DFT results

crystal; space group; case; functional; result
triclinic Fe₃O₂F₅; P1̄; transition: Curie; r2SCAN+U fit to orders; "Curie-Weiss temperature by the fit to orders -776 K; magnon bandwidth by the fit to orders 85 meV"
monoclinic NiOsO₃(OH); P2₁; -; r2SCAN+U; "density 8.05 g/cm³; energy above competing phases -6 meV/atom"
Sr2MnOF5; C2/m; -; r2SCAN+U; energy of formation -3.59 eV/atom
tetragonal KMnFeAs₂; I4̄m2; -; DFT (r2SCAN); "density 4.37 g/cm³; cohesive energy 3.41 eV/atom; states at Fermi level 0.15 per eV per atom"
tetragonal LiTiAl₂; I4/mmm; -; DFT (r2SCAN); volume 15.9 Å³/atom
rhombohedral Zn₂Mo₃O₈; R3m; -; DFT (r2SCAN); energy of formation -1.95 eV/atom
Na2CdO2; Cc; -; hybrid DFT (HSE06); calculated least direct gap 2.16 eV
Na6Si2O7; R-3; -; DFT (PBEsol); volume 12.2 Å³/atom
cubic Co₃ZnH; Pm3̄m; -; DFT (PBEsol); "largest atomic moment 1.22 μB; magnetisation 0.98 T; size of the spin polarisation at Fermi level 91 %; lead of parallel spins over the best other order 50 meV per magnetic atom"
tetragonal LuBiO₄; I4₁/a; -; HSE06+D3; "calculated least direct gap 2.60 eV; density 10.02 g/cm³; energy above competing phases 7 meV/atom"
tetragonal YCoPH; P4/nmm; -; DFT (r2SCAN); "density 5.72 g/cm³; cohesive energy 4.66 eV/atom; states at Fermi level 0.37 per eV per atom"
Si2O3S; C2; -; hybrid DFT (HSE06); calculated band gap 6.06 eV